- MgTiRh4Zn2 (space group I-4m2): optB86b-vdW (remark: doubtful: it includes the strain energy of another functional's geometry) E_rel (reference: P4/mmm ordering, 100% unlike pairs) 12.52 meV/atom